Computed values

compound; space group; theory; result
tetragonal MgRuGa5; P4/mmm; r2SCAN; formation energy -0.18 eV/atom
triclinic Y6CoI10; P-1; HSE06; computed energy gap 0.68 eV
CsYTeSe; R3m; r2SCAN+rVV10; "ab-plane effective electron mass 0.43 m0; c-axis electron effective mass 1.1 m0"
Ca2NiAu3Ga4; P-4m2; r2SCAN; "average Bader volume of Ca 14.1 Å³; average Bader volume of Ni 16.8 Å³; average Bader volume of Au 27.0 Å³; average Bader volume of Ga 16.7 Å³"